Calculated properties

With HSE06 + one-dimensional multiphonon theory, we obtain for palladium replacing hafnium (PdHf) in monoclinic hafnium dioxide (net magnetization 0 μB (q = 0), 1 μB (q = -1)) (remark: from an extrapolated curve; such values missed their lab check badly, and real capture can be far faster) an electron trapping cross-section at 300 K, direct multiphonon mechanism, trap charge 0 before capture of 1.1e-23 cm², an electron trapping cross-section at 150 K, direct multiphonon mechanism, trap charge 0 before capture of 1.2e-24 cm², an electron trapping cross-section at 450 K, direct multiphonon mechanism, trap charge 0 before capture of 1.5e-22 cm², an electron capture coefficient C_n at 300 K by direct multiphonon capture, initial charge state 0 of 1e-16 cm³/s and an activation energy of the electron capture cross-section near 300 K, charge state 0 of 0.14 eV.

Calculations on Zn on Ga's site in InGaZnO4 in P2/m (with its cations ordered, net spin 1 μB at charge 0 and 0 μB at charge -1) with r²SCAN + one-dimensional multiphonon theory with HSE06 coupling (remark: from an extrapolated curve; other routes probably dominate; such values missed their lab check badly, and real capture can be far faster) yield a σ_p(T = 300 K) for direct multiphonon capture of a hole at a defect of charge -1 of 2.5e-16 cm².

With HSE06 + one-dimensional multiphonon theory, we obtain for F on C's site next to a vacancy of Si in 4H-SiC in P63mc (on the hexagonal site of C and the quasi-cubic site of Si, net spin 1 μB at charge 0 and 0 μB at charge -1) (remark: the carrier changes its orbital on the way; such values missed their lab check badly, and real capture can be far faster) an electron trapping cross-section at 300 K, direct multiphonon mechanism, trap charge 0 before capture of 4.5e-19 cm², an electron trapping cross-section at 150 K, direct multiphonon mechanism, trap charge 0 before capture of 4.4e-19 cm², an electron trapping cross-section at 450 K, direct multiphonon mechanism, trap charge 0 before capture of 6.5e-19 cm², an electron capture coefficient C_n at 300 K by direct multiphonon capture, initial charge state 0 of 8.9e-12 cm³/s and an activation energy of the electron capture cross-section near 300 K, charge state 0 of 0.01 eV.

With r²SCAN + one-dimensional multiphonon theory with HSE06 coupling, we obtain for Si on Ga's site next to a vacancy of N in wurtzite GaN in P63mc (net spin 1 μB at charge +1 and 0 μB at charge 0) (remark: a lower electronic state was found; the pair isn't bound at some charges; such values missed their lab check badly, and real capture can be far faster) a σ_p(T = 300 K) for direct multiphonon capture of a hole at a defect of charge 0 of 6.6e-23 cm².

Calculations on phosphorus replacing nitrogen (PN) in beta-trisilicon tetranitride (N site with 3 Si ligands, mean bond length 1.74 Å, net spin moment 1 μB when the charge is -1 and 0 μB when it is -2, metastable geometry at charge -2) with HSE06 + one-dimensional multiphonon theory (remark: one charge is never the lowest (negative U); such values missed their lab check badly, and real capture can be far faster) yield an electron trapping cross-section at 300 K, direct multiphonon mechanism, trap charge -1 before capture of 1.8e-19 cm², an electron trapping cross-section at 150 K, direct multiphonon mechanism, trap charge -1 before capture of 3.9e-21 cm², an electron trapping cross-section at 450 K, direct multiphonon mechanism, trap charge -1 before capture of 1.3e-18 cm², an electron capture coefficient C_n at 300 K by direct multiphonon capture, initial charge state -1 of 2.5e-12 cm³/s and an activation energy of the electron capture cross-section near 300 K, charge state -1 of 0.14 eV.

With HISS + one-dimensional multiphonon theory with HSE06 coupling, we obtain for interstitial F next to interstitial H in α-quartz SiO2 in P3221 (net spin 1 μB at charge -1 and 0 μB at charge -2) (remark: one charge is never the lowest (negative U); the pair isn't bound at some charges; the repulsion is overstated; such values missed their lab check badly, and real capture can be far faster) an electron trapping cross-section at 300 K, direct multiphonon mechanism, trap charge -1 before capture of 5.7e-18 cm².

With HISS + one-dimensional multiphonon theory with HSE06 coupling, we obtain for a platinum–sodium defect pair (Pt_Si–Na_i) in Si (elemental silicon) (net magnetization 0 μB (q = +1), 1 μB (q = 0)) (remark: the spin is unsure; the carrier changes its orbital on the way; from an extrapolated curve; other routes probably dominate; such values missed their lab check badly, and real capture can be far faster) an electron trapping cross-section at 300 K, direct multiphonon mechanism, trap charge +1 before capture of 2.9e-24 cm².